NbGeSb in P4/nmm, #129; vdW-DF-cx; ρ_calc: 8.45 g/cm^3; signed distance to the hull of all other phases (positive above): -31 meV atom⁻¹; D(E_F): 0.27 per eV per atom